DFT results

TaCl<sub>5</sub> adsorbate on TaSi<sub>2</sub>(10-12), Si-terminated | rev-vdW-DF2 | d(Ta_ads–Si_surf), shortest: 2.55 Å | d<sub>min</sub>(Ta_ads-Ta_surf): 3.33 Å | d(Cl_ads–Si_surf), shortest: 2.21 Å | d(Cl_ads–Ta_surf), shortest: 2.50 Å | max. Ta-Cl bond length (adsorbate): 2.74 Å